Computed values

We ran PET-OMat-S (machine-learned potential) on NbCo₇ (No. 225) and found that its bulk modulus B0 is 171 GPa. When ZrPd₃ (No. 221) (at the lattice parameters of YPd₃) is calculated with PBEsol (remark: doubtful: differences from other cells or methods may come from unequal k-meshes, smearings or other settings), the bulk modulus B0 is 141 GPa. We ran PET-OMat-S (machine-learned potential) on UAsS (No. 129) and found that its bulk modulus B0 is 91 GPa. Measurements on it find a bulk modulus of 105 GPa. We ran r²SCAN on LiTiRhPb (No. 216) and found that its bulk modulus B0 is 127 GPa. We ran PBEsol on ordered AuAl₀.₅In₀.₅O₂ (No. 166) (at the lattice parameters of Au₂AlGaO₄) and found that its bulk modulus B0 is 243 GPa. When AuAlS₂ (No. 84) is calculated with PBEsol (remark: doubtful: it relaxed to a cell whose proportions differ from the given one's by over 8%), the bulk modulus B0 is 13 GPa. We ran SevenNet-l3i5 (machine-learned potential) on InGa₅AsSb₅ (No. 156) and found that its bulk modulus B0 is 29 GPa. When Ta₃Pd (No. 63) is calculated with PET-OMat-S (machine-learned potential), the bulk modulus B0 is 191 GPa. We ran vdW-DF2 on TiSi2-type RuAl₂ and found that its bulk modulus B0 is 147 GPa. When Co2Ni2GeSi (P4/mmm) is calculated with MACE-MPA-0 (machine-learned potential), the bulk modulus B0 is 166 GPa. We ran PBEsol on Gd₃TiO (No. 115) (remark: doubtful) and found that its bulk modulus B0 is 76 GPa. We ran r²SCAN on ScTa₂Ga₄ (No. 139) and found that its bulk modulus B0 is 138 GPa. When V7AlN2 (Fm-3m) is calculated with PBEsol, the bulk modulus B0 is 235 GPa. We ran PBEsol on V6Ga2C (P4/mmm) and found that its bulk modulus B0 is 200 GPa. We ran PET-OMat-S (machine-learned potential) on CeLi₂In (No. 123) (remark: doubtful: it relaxed to a cell whose proportions differ from the given one's by over 8%) and found that its bulk modulus B0 is 24 GPa. We ran PBEsol on RaO (Fm-3m) and found that its bulk modulus B0 is 70 GPa. When Cs₂NiCl₅ (No. 123) is calculated with PBEsol, the bulk modulus B0 is 14 GPa. When PbTa2O6 (P4/mmm) is calculated with MACE-MPA-0 (machine-learned potential), the bulk modulus B0 is 194 GPa. When TiWPt2Si4 (P2/m) is calculated with PET-OMat-S (machine-learned potential), the bulk modulus B0 is 165 GPa. When WOs₂Ni (No. 123) is calculated with MACE-MPA-0 (machine-learned potential), the bulk modulus B0 is 342 GPa. When MgLi₂SiS₄ (No. 121) is calculated with LDA, the bulk modulus B0 is 49 GPa. When Sr2Au6Sn (C2/m) is calculated with PET-OMat-S (machine-learned potential), the bulk modulus B0 is 64 GPa. When HfMn2Zn3 (P4/mmm) (on the lattice of HfTi2Zn3) is calculated with r²SCAN, the bulk modulus B0 is 82 GPa. We ran CHGNet 0.3.0 (machine-learned potential) on VSnO₄ (No. 26) and found that its bulk modulus B0 is 70 GPa. We ran PBEsol on Sc₂NbSbO₈ (No. 65) and found that its bulk modulus B0 is 193 GPa. When CaLaGaGe (No. 38) is calculated with r²SCAN, the bulk modulus B0 is 55 GPa. We ran EAM (force field) on Ag₇Ni₂ (No. 69) and found that its bulk modulus B0 is 115 GPa. When Cd2BeS2Se (Imm2) is calculated with PBEsol, the bulk modulus B0 is 66 GPa. We ran MACE-MPA-0 (machine-learned potential) on Ca2NiCu3Ga4 (P-4m2) and found that its bulk modulus B0 is 63 GPa. When 1T-TaS₂ is calculated with rev-vdW-DF2, the bulk modulus B0 is 49 GPa. When WRhPd₆ (No. 123) is calculated with r²SCAN, the bulk modulus B0 is 222 GPa. When WNbPt₂ (No. 65) is calculated with PBEsol, the bulk modulus B0 is 292 GPa.